Computed values

| Formula | Symmetry | System | Theory | Remark | Result | lab value |
|---|---|---|---|---|---|---|
| ordered Sn$_{0.5}$Ge$_{0.25}$Si$_{0.25}$ | P$\bar{4}$m2 | biaxially strained by +0.5% in the (001) plane | GFN1-xTB (tight binding) | - | lowest ω$_{opt}$(Γ) (< 0 if imaginary) 20.19 1/cm | - |
| Ti2MoN3 | P-3m1 | at 5 GPa | PBEsol | - | a-axis lattice constant 2.940 Å; unit-cell parameter c 7.459 Å; mass per unit volume 6.950 g/cc; average nearest-neighbor distance 2.092 Å; d$_{min}$(N–first shell) 2.075 Å; maximum first-shell N–neighbour separation r$_{max}$ 2.150 Å | - |
| TiHf2NbO8 | Cmm2 | - | r2SCAN | - | mass per unit volume 7.308 g/cc; average nearest-neighbor distance 2.015 Å; a-axis lattice constant 6.701 Å; cell parameter along the b axis 6.761 Å; unit-cell parameter c 6.276 Å; mean bond length between the Ti site and its 6 nearest neighbours 2.030 Å | - |
| ilmenite NiTiO3 | R-3 | +2.4% biaxial strain in the (0001) plane | PBE | - | a-axis lattice constant 5.187 Å; unit-cell parameter c 13.54 Å; mass per unit volume 4.881 g/cc; average nearest-neighbor distance 1.940 Å; d$_{min}$(O–first shell) 1.903 Å; maximum first-shell O–neighbour separation r$_{max}$ 2.134 Å | unstrained NiTiO3 (R-3): density 5.08 g/cm³; unstrained NiTiO3 (ilmenite, R-3): a = 5.031, c = 13.788 Å (298 K) |
| SbTaSe$_4$ | Cmmm | - | MACE-MPA-0 (machine-learned potential) | - | volume 27.4 Å³/atom | - |
| TiSi$_2$O$_6$ | C222 | P2 ordering, 67% unlike pairs | LDA | - | formation energy -3.16 eV per atom | - |
| CdGe$_2$I$_6$ | P$\bar{3}$m1 | - | WC | - | computed lowest direct bandgap 1.903 eV | - |
| MgCdHgSe$_3$ | P3m1 | biaxially strained by +1.6% in the (11$\bar{2}$0) plane | r2SCAN | - | perpendicular strain ε$_⊥$ along the (11$\bar{2}$0) normal -1.512 % | - |
| TaNbN2 | P-6 | -1.5% biaxial strain in the (0001) plane | PW91 | - | computed bandgap energy 0.00 eV | - |
| Cd$_3$In$_2$SiO$_8$ | Cm | biaxially strained by +2% in the (100) plane | PBE | - | energy difference ΔE with respect to the unstrained lattice 4.483 meV atom⁻¹; avg. in-plane stress (+ = tension) 2.703 GPa | - |
| ordered Ru$_2$Si$_{0.25}$Ge$_{0.75}$ | P$\bar{6}$m2 | - | SevenNet-0 (machine-learned potential) | - | formation energy -0.15 eV per atom | - |
| ordered In$_{0.5}$Ga$_{0.5}$P$_{0.5}$As$_{0.5}$ | R3m | biaxially strained by -0.75% in the (0001) plane | LDA | - | computed bandgap energy 0.00 eV | - |
| ordered W$_{0.5}$Mo$_{0.5}$SeTe | P3m1 | - | r2SCAN+D3(BJ) | - | computed bandgap energy 0.66 eV | - |
| AlGaNAs | Cm | - | r2SCAN | - | mean bond length between the N site and its 4 nearest neighbours 2.071 Å | - |
| In3GaSb2As2 | R3m | - | SevenNet-l3i5 (machine-learned potential) | without LO-TO splitting | highest phonon wavenumber at q = 0 (without LO–TO splitting) 214 1/cm | - |
| Mn$_2$NiZnAl$_4$ | Pmmm | - | SevenNet-0 (machine-learned potential) | - | volume 13.5 Å³/atom | - |